DFT results

| formula | system | theory | remark | area-normalised count of contacts from film oxygen to electrode titanium [per nm²] | closest O(film)···Ti(electrode) contact [angstrom] | avg. contact length, film O to electrode Ti [angstrom] | number of film–electrode Ti–Ti contacts per unit area [per nm²] | shortest contact length between film Ti and electrode Ti atoms [angstrom] | mean Ti–Ti contact length across the film/electrode interface [angstrom] |
|---|---|---|---|---|---|---|---|---|---|
| a shorted capacitor of tetragonal (P4mm) PbZr0.5Ti0.5O3 (001) between TiC(001) electrodes | 17 cation planes thick, ending in (Zr,Ti)O2, ordered alloy, rock-salt TiC strained to fit the film, abrupt single-domain model, at the interface that the polarization points toward | r2SCAN+rVV10 | not checked against measurements; the electrode is strained by up to 7.7% | 12.6 | 2.56 | 2.56 | 12.6 | 3.06 | 3.06 |